Simulation summary

The reaction SiH2Cl2(g) → SiH2Cl* + Cl* (dissociative adsorption; the two halves go to the two atoms of one dimer) at whichever two nearby dimer atoms give the lowest path (bare Si and bare Si) on clean Si(001)-(2×1) under +1.5% biaxial strain (2.44 nm² cell) was studied in transition-state theory on r2SCAN+rVV10 (remark: this method missed its lab check on barriers; a barrierless path may exist), where its log10[k(800 °C)/s⁻¹], starting from the adsorbed state equals 11.3 and its log10[k(1000 °C)/s⁻¹], starting from the adsorbed state equals 11.4.

Within transition-state theory on HSE06-D3(BJ)//r2SCAN+rVV10, the reaction B-O-H* + Hf(NMe2)4 → B-O-Hf(NMe2)3* + HNMe2 (next cycle's ligand exchange; following O-H* + BCl3 → O-BCl2* + HCl and then O-BCl2* + H2O → O-BCl(OH)* + HCl and then O-BCl(OH)* + H2O → O-B(OH)2* + HCl; the grafted B is bonded to one O of the surface) on hydroxylated α-cristobalite SiO2(101) with 4.9 single silanols per nm² (1.63 nm² cell) (remark: r2SCAN+rVV10 missed its lab check on barriers; a lower path may exist; the products lie above the transition state) is found to have a log10[k(100 °C)/s⁻¹], starting from the adsorbed state of 6.1, a log10[k(200 °C)/s⁻¹], starting from the adsorbed state of 7.5, a log10[k(300 °C)/s⁻¹], starting from the adsorbed state of 8.3 and a log10[k(400 °C)/s⁻¹], starting from the adsorbed state of 9.0.

The reaction H* + H* → H2(g) (recombinative desorption) at the two atoms of one dimer (Si-H and Si-H) on Si0.5Ge0.5(001)-2×1 with H surface coverage, in-plane lattice constant fixed to that of Si (ε = −2.0%) (2.36 nm² cell) was studied in transition-state theory on r2SCAN+rVV10 (remark: this method missed its lab check on barriers; one random arrangement of the alloy), where its log₁₀ of the first-order rate constant for barrier crossing at 400 °C, in s⁻¹ equals -6.1, its log₁₀ of the first-order rate constant for barrier crossing at 600 °C, in s⁻¹ equals -1.6, its log₁₀ of the first-order rate constant for barrier crossing at 800 °C, in s⁻¹ equals 1.3 and its log₁₀ of the first-order rate constant for barrier crossing at 1000 °C, in s⁻¹ equals 3.2.